Calculated properties

gaseous P(NH2)2 (name: diamidophosphorus) was studied in G0W0@ωB97X-D3(BJ)//ωB97X-D3(BJ) (remark: not checked against measurements), where its E_B of occupied level 1 (numbered from the HOMO, degenerate levels grouped) equals 6.9 eV, its E_B of occupied level 2 (numbered from the HOMO, degenerate levels grouped) equals 9.4 eV, its E_B of occupied level 3 (numbered from the HOMO, degenerate levels grouped) equals 10.0 eV, its E_B of occupied level 4 (numbered from the HOMO, degenerate levels grouped) equals 11.4 eV, its E_B of occupied level 5 (numbered from the HOMO, degenerate levels grouped) equals 11.6 eV and its E_B of occupied level 6 (numbered from the HOMO, degenerate levels grouped) equals 12.2 eV.
Within G0W0@ωB97X-D3(BJ)//ωB97X-D3(BJ), gaseous CFClBrI (name: bromochlorofluoroiodomethane) is found to have an E_B of occupied level 1 (numbered from the HOMO, degenerate levels grouped) of 10.1 eV, an E_B of occupied level 2 (numbered from the HOMO, degenerate levels grouped) of 10.4 eV, an E_B of occupied level 3 (numbered from the HOMO, degenerate levels grouped) of 11.4 eV, an E_B of occupied level 4 (numbered from the HOMO, degenerate levels grouped) of 11.9 eV, an E_B of occupied level 5 (numbered from the HOMO, degenerate levels grouped) of 12.8 eV and an E_B of occupied level 6 (numbered from the HOMO, degenerate levels grouped) of 14.0 eV.
Within G0W0@ωB97X-D3(BJ)//ωB97X-D3(BJ), gaseous Si(NHMe) (name: (methylamido)silicon) (remark: not checked against measurements) is found to have an E_B of occupied level 1 (numbered from the HOMO, degenerate levels grouped) of 6.9 eV, an E_B of occupied level 2 (numbered from the HOMO, degenerate levels grouped) of 10.2 eV, an E_B of occupied level 3 (numbered from the HOMO, degenerate levels grouped) of 10.3 eV, an E_B of occupied level 4 (numbered from the HOMO, degenerate levels grouped) of 11.0 eV, an E_B of occupied level 5 (numbered from the HOMO, degenerate levels grouped) of 14.0 eV and an E_B of occupied level 6 (numbered from the HOMO, degenerate levels grouped) of 15.4 eV.
Within G0W0@ωB97X-D3(BJ)//ωB97X-D3(BJ), gaseous Mo(CO)4(py) (name: tetracarbonyl(pyridine)molybdenum) (remark: not checked against measurements) is found to have an E_B of occupied level 1 (numbered from the HOMO, degenerate levels grouped) of 7.2 eV, an E_B of occupied level 2 (numbered from the HOMO, degenerate levels grouped) of 7.5 eV, an E_B of occupied level 3 (numbered from the HOMO, degenerate levels grouped) of 10.7 eV, an E_B of occupied level 4 (numbered from the HOMO, degenerate levels grouped) of 11.6 eV, an E_B of occupied level 5 (numbered from the HOMO, degenerate levels grouped) of 11.8 eV and an E_B of occupied level 6 (numbered from the HOMO, degenerate levels grouped) of 12.9 eV.